Computed values

Q: What does DFT (r2SCAN) give for the potassium copper telluride KCuTe$_2$ (P4/nmm, #129) (wavelength: 633, thickness: 10)?
A: The lowest plasma energy ħω_p over all polarisations is 0.18 eV, the energy width ΔE of the transparent range above the lowest plasmon resonance is 0.48 eV, the reflectivity R(λ = 633 nm) is 66 %, the plasmonic FOM (−Re ε/Im ε) at 633 nm is 2.24, the L* value is 76 and the a* (+ red, − green) is 11.

Q: What does r2SCAN+rVV10 give for AcTeSe (Immm, #71)?
A: The lowest plasma energy ħω_p over all polarisations is 0.16 eV, the solar absorptivity of a planar surface is 66 %, the plasmonic FOM (−Re ε/Im ε) at 1064 nm is 1.04, the reflectivity R(λ = 1064 nm) is 42 %, the visible light transmission (VLT) at 10 nm film thickness is 89 % and the 1064 nm reflectivity contrast between light polarizations is 73 points.